Computed values

HfMoNiSi2 (I-4m2, no. 119) (using the HfCoNiSi2 cell parameters) was studied in r²SCAN+rVV10, where its density of electronic states g(E) within roughly 0.2 eV on either side of the Fermi level equals 0.646 states/eV per atom.
Within r²SCAN, Cu2Al3 (I4/mmm, no. 139) is found to have a density of electronic states g(E) within roughly 0.2 eV on either side of the Fermi level of 0.329 states/eV per atom, a free-carrier plasma energy averaged over all directions of 8.456 eV, a bare in-plane plasma frequency ωp,ab of 8.600 eV, a ħω_p,c of 8.159 eV, a ρ0λ averaged over transport directions of 7.728 10⁻¹⁶ Ω m² and a ρλ perpendicular to the c-axis of 7.561 10⁻¹⁶ Ω m².